Calculated properties

With r²SCAN, we obtain for the (10-11) surface of NdCo12B6 [R-3m] (ending in half a plane of Nd over 2 Co) (remark: 4f moments left out) a sphere-integrated magnetic moment of the topmost cobalt atoms of 1.38 Bohr magnetons.